Simulation summary

We ran HISS on a bismuth substitutional on molybdenum (Bi_Mo) (3-fold site) in HfMoCN (P31m, No. 157) (sublattice concentration 1/9) and found that its density of states N(E) averaged over approximately E_F ± 0.4 eV is 0.207 states/eV per atom.

We ran DFT-HSE06 on Cd substituting for Pd (site 1 of 3) in Sr2Pd4ZnP3 (P-4m2) (1 in 16) and found that its density of states N(E) averaged over approximately E_F ± 0.4 eV is 0.344 states/eV per atom.

We ran DFT-PBEsol on FePtO3 (Cmmm) (remark: doubtful) and found that its density of states N(E) averaged over approximately E_F ± 0.4 eV is 0.537 states/eV per atom and its spin polarization near E_F is -82.82 %.

When ScVPd₁₄ (P4/mmm, No. 123) is calculated with DFT-PBEsol, the density of states N(E) averaged over approximately E_F ± 0.4 eV is 1.125 states/eV per atom, the spin polarization near E_F is 3.82 % and the largest local magnetic moment (spin contribution) is 0.402 Bohr magnetons.

When MgHfPt₁₄ (P4/mmm, No. 123) is calculated with MS-PBEl, the density of states N(E) averaged over approximately E_F ± 0.4 eV is 1.059 states/eV per atom.

When Rb₂LiCdF₆ (Fm-3m, No. 225) is calculated with MS0, the density of states N(E) averaged over approximately E_F ± 0.4 eV is 0.511 states/eV per atom.

We ran DFT-PBEsol on a neutral palladium antisite on the platinum site (Pd_Pt) (next to 5 Ge, 2 Pd, 2 Pt and 1 Si) in Pd₃Pt₅Si₂Ge₆ (Pm, No. 6) (32-atom simulation cell) and found that its density of states N(E) averaged over approximately E_F ± 0.4 eV is 0.279 states/eV per atom.

When a nickel substitutional on copper (Ni_Cu) in Y₂AuCuSi₂ (P-6m2, No. 187) (sublattice concentration 1/4) is calculated with DFT-PBEsol, the density of states N(E) averaged over approximately E_F ± 0.4 eV is 0.469 states/eV per atom.